Computed values

compound; symmetry; case; functional; remark; result
gaseous NEt; -; name: ethylnitrene; ωB97M-V//ωB97X-D3(BJ); -; "change in the cation's energy on relaxing from the neutral's geometry (the cation is rearranged) -3.61 eV; change in the anion's energy on relaxing from the neutral's geometry -0.08 eV"
rutile TiO2 with 1 Bi for Ti and 1 F for O in 8 formula units; -; lowest arrangement found, stress-free, space group Cm, the ideal rutile cell's axes a ≤ b; LDA; "not checked against measurements; undoped rutile TiO2 comes out much too soft; includes local shifts around the defects"; "mean polar displacement of Ti along a 0.017 Å; mean polar displacement of Ti along b 0.017 Å; mean polar displacement of Ti along c 0.002 Å; ionic polarization from formal charges 2.7 μC/cm²"
the aqueous equilibrium [Zn(C2H8N2)(H2O)4]²⁺ + C2H8N2 ⇌ [Zn(C2H8N2)2(H2O)2]²⁺ + 2 H2O; -; ligand, in any protonation state: ethylenediamine; PBE0-D3(BJ)/SMD//B3LYP-D4 with no outer waters; "the same calculation in ωB97M-V/SMD missed its lab check; the method's mean absolute error on like measurements is 8.8 log units"; log10 of the binding constant at 25 °C 10.9
clean Cu(111); -; "B atom (in BBr2; bonded to 2 Br, and to 3 Cu of the surface) of reacted BBr3 (split into BBr2 (on Cu) and Br (on Cu)), at a coverage of 1.14/nm²"; PBEsol ΔSCF on r²SCAN+rVV10 geometries; "its lab check passed, but had no case like this; other products may be lower"; core-level B 1s binding energy (from the Fermi level, calibrated to one measured line) 190.39 eV
4H-SiC; P6₃mc, hexagonal; N-on-C substitution next to an interstitial H atom, 4H polytype, charge 0, on the C site with 4 Si at 1.89 Å, atom: C with 4 Si at 1.89 to 1.90 Å, 3.1 Å from the defect; r²SCAN ΔSCF; such values missed their lab check; "core-level C 1s binding-energy shift (relative to the same site in the perfect crystal) 0.17 eV; core-level C 1s binding-energy shift (relative to the mean over C's sites in the perfect crystal) 0.15 eV; initial-state part of the C 1s shift (relative to the same site in the perfect crystal) 0.18 eV; final-state (screening) part of the C 1s shift (relative to the same site in the perfect crystal) -0.01 eV"
monoclinic ZrO2(010) between TiN(001) electrodes with 5.5 more O per nm²; -; "La on Zr's site (2.8 Å into the monoclinic ZrO2(010) from the electrode's outer plane; nearest its centre are La at 0.0 Å, O at 2.2 Å and O at 2.3 Å) in a stack"; PBEsol on r²SCAN geometries; "atoms' shifts narrowly missed their lab check; one small model of the interface; includes a wider rearrangement of the stack"; "initial-state O 1s binding-energy shift caused by the defect (one atom 2.8 Å from the defect's centre) 0.05 eV; initial-state O 1s binding-energy shift caused by the defect (one atom 2.9 Å from the defect's centre) -0.45 eV; initial-state N 1s binding-energy shift caused by the defect (one atom 3.0 Å from the defect's centre) 0.06 eV; initial-state Ti 2p binding-energy shift caused by the defect (one atom 3.3 Å from the defect's centre, the lower in value of 2 sorts there) -0.30 eV; initial-state Ti 2p binding-energy shift caused by the defect (one atom 3.3 Å from the defect's centre, the higher in value of 2 sorts there) -0.04 eV; initial-state Zr 3d binding-energy shift caused by the defect (one atom 3.5 Å from the defect's centre, the lower in value of 2 sorts there) -0.41 eV"
dimerized Si(100) (2×1) fully covered by OH/H pairs, one per dimer, with the OH groups in line along one side of the row; -; Zr atom (bonded to 4 Cl, and to 2 O of the surface) of intact adsorbed ZrCl4, at a coverage of 0.85/nm²; r²SCAN ΔSCF on r²SCAN+rVV10 geometries; "not checked against measurements; less sure for a transition metal in a compound"; initial-state part of the Zr 3d5/2 shift (relative to Zr bonded to 4 Cl in gaseous ZrCl4) -1.06 eV
α-quartz SiO₂; P3₂21, trigonal; Ir-on-Si substitution, charge -3, spin 1, about C1 symmetry, nucleus: O with 1 Si at 1.69 Å and 1 Ir at 1.91 Å, part of the defect, 1.91 Å from the atom with the most spin; r²SCAN on HSE06 geometries; "the ground state is unsure; in a test radical the isotropic part was over 25% off the all-electron value"; "isotropic ¹⁷O hyperfine coupling a -16.0 MHz; axial ¹⁷O hyperfine coupling b (A∥ = a + 2b) -15.3 MHz"
loss of one Cl atom from adsorbed AlCl₂F to the Al/Ni-terminated NiAl(110) surface, leaving AlClF* and Cl*; -; -; rev-vdW-DF2; this method missed its lab check; "activation barrier from the adsorbed reactant 0.37 eV; energy of the transition state relative to the gas-phase reactant -1.41 eV"
TiN(111) with a full monolayer of O at the next-layer N lattice sites and 1/3 ML H bonded to O; -; MoF6 adsorbed, 0.93 nm² periodic slab, gas held at 10 Pa; transition-state theory on r²SCAN+rVV10; "not checked against measurements; includes a rearrangement of the surface"; log10 of the equilibrium fractional coverage by the intact molecule, ignoring reactions (250 °C) 0.0
Rh₂KAs₂; I4/mmm, tetragonal; r2SCAN-relaxed structure; r²SCAN + Boltzmann transport with a constant mean free path; "this method missed its lab check; so anisotropic that a polycrystal's value can lie far from the mean"; "apparent carrier density from the size of the mean Hall coefficient at 295 K 0.822 ×10²² cm⁻³; Hall mobility at 295 K per nm of mean free path 3.05 cm²/(V s)"
gas-phase reaction HfCp(OiPr)3 → HfCp(OH)(OiPr)2 + propene; -; -; PBE0-D3(BJ); -; "magnitude of the transition state's imaginary frequency 1851 cm-1; C-H distance in the transition state (breaking bond) 1.321 Å; O-C distance in the transition state (breaking bond) 2.002 Å; O-H distance in the transition state (forming bond) 1.329 Å"
a-Ga-Zn-O (cation ratio Ga:Zn = 1:5); -; Zn atom (bonded to 4 O at 1.88 to 2.23 Å), pristine, quenched model 2; LAK on r²SCAN geometries; "such values missed their lab check; a learned potential made the glass"; quadrupole coupling C_Q of ⁶⁷Zn -30.8 MHz
Au₂LaSi₂; I4/mmm, tetragonal; r2SCAN-relaxed structure; HSE06; -; "ballistic conductance per area (across the (001) plane) 0.425 ×10¹⁵ S/m²; ballistic conductance per area (across the (100) plane) 0.424 ×10¹⁵ S/m²; ballistic conductance per area (across the (110) plane) 0.413 ×10¹⁵ S/m²; ballistic conductance per area (across the (101) plane) 0.428 ×10¹⁵ S/m²; ballistic conductance per area (across the (111) plane) 0.419 ×10¹⁵ S/m²"
aqueous-phase displacement of H₂O from the [MnF(H₂O)₅]²⁺ ion by F⁻ to form [MnF₂(H₂O)₄]⁺; -; -; PBE0-D3(BJ)/SMD//B3LYP-D4 with 12 explicit outer waters; "the same calculation in ωB97M-V/SMD missed its lab check; the method's mean absolute error on like measurements is 2.2 log units"; log10 of the binding constant at 25 °C 5.2
the reaction CNH2* → NH2* + C* on Si-terminated MnP-type RhSi(011) (axes b < a < c); -; -; RPBE//rev-vdW-DF2; not checked against measurements; reaction energy (each species adsorbed separately) -0.03 eV
AlRu; Pm3̄m, cubic; random substitution of aluminum by tungsten, 6% of Al sites, equivalent to 2.8 per 100 total lattice sites; LDA on PBEsol geometries; -; density of states at the Fermi level 0.74 states/(eV atom)
gaseous CrO2Me2; -; name: dimethyldioxochromium; binary-encounter-Bethe (BEB) theory on Hartree-Fock orbitals with an ωB97M-V threshold; "not checked against measurements; its ionization threshold is unsure; Hartree-Fock's electronic state may differ from DFT's"; "electron-impact ionization rate coefficient (Maxwellian electrons, kT = 2 eV) 1.2e-16 m³/s; electron-impact ionization rate coefficient (Maxwellian electrons, kT = 3 eV) 1.3e-15 m³/s; electron-impact ionization rate coefficient (Maxwellian electrons, kT = 5 eV) 1e-14 m³/s; electron-impact ionization rate coefficient (Maxwellian electrons, kT = 10 eV) 6.3e-14 m³/s"
vacant O site at the 180° domain wall lying in the (100) plane of the polar o-phase (Pca2₁) of ZrO₂; -; with the tetragonal pattern reversed and the polar layers in register, charge +2, defect at (0.25, 0.75, 0.25) of the non-polar parent's cell, 3-fold O site, one defect per 51 Å² of wall, wall moving with oxygen crossing the cation plane; r²SCAN on r²SCAN+rVV10 geometries; not checked against measurements; barrier for the same area of wall without the defect 0.071 eV
F_O in amorphous In-Ga-Zn-O (In:Ga:Zn = 1:2:1); -; 3-fold O site, pre-defect bonds to Ga of 1.88/1.93/1.98 Å; r2SCAN; "a learned potential made the glass; not checked against measurements; one site in one model; in a larger cell the conduction band may take its electrons; includes a lasting rearrangement of the glass"; transition level below conduction band (+1/-1) -1.16 eV
aq. H₂O₂ oxidation of GeH₂(SiH₃)-SiH₃ (Ge-Si bond, SiGe cluster model); -; 3 additional explicit water molecules, 1 M etchant, stepwise oxidation; PBE0-D3(BJ)/SMD//B3LYP-D4; "this method missed its lab check; the change with temperature is unreliable; ωB97M-V's barriers for Ge and SiGe are far above those from measured etch rates"; log10 of the Eyring rate per bond in s⁻¹ (80 °C, 1 mol/L of etchant) -5.9
bare W(110) versus amorphous Si₃N₄ with 4.3 NH₂ and 4.3 NH per nm²; -; "initial uptake of dicarbonyl(methylcyclopentadienyl)(nitrosyl)molybdenum after the inhibitor acetic acid (100 Pa; a layer with a one-molecule gap in each cell wherever it stays), 10 Pa precursor partial pressure"; transition-state theory on rev-vdW-DF2//r²SCAN+rVV10 (no better than guessing on published processes); "this method missed its lab check on sticking probabilities; first steps on ideal surfaces, not a film's selectivity; one patch of a glass that a learned potential made; the limits are for a further step that takes 1 s or no time; the slab has a lower form; this approach missed its lab check on selectivity; uptake on W(110) is rough"; "lower limit of log10 of the uptake rate on W(110) over that on Si3N4 (150 °C) -14.6; lower limit of log10 of the uptake rate on W(110) over that on Si3N4 (250 °C) -12.6; lower limit of log10 of the uptake rate on W(110) over that on Si3N4 (350 °C) -11.2; upper limit of log10 of the uptake rate on W(110) over that on Si3N4 (150 °C) -9.4; upper limit of log10 of the uptake rate on W(110) over that on Si3N4 (250 °C) -8.4; upper limit of log10 of the uptake rate on W(110) over that on Si3N4 (350 °C) -7.7"
monoclinic HfO2; P21/c; In on Hf's site; r²SCAN with HSE06 band edges; this method missed its lab check; "highest stable charge 1 e; lowest stable charge -1 e"
AlMe2Cl adsorbed on β-Si3N4(10-10) with 4.5 NH2 and 4.5 NH per nm²; -; molecular adsorption, coverage 0.76 nm⁻²; CCSD(T)-corrected RPA+rSE//r²SCAN+rVV10; "not checked against measurements; counts from the monomer, though the vapour can be largely dimers"; adsorption energy (negative if bound) -1.90 eV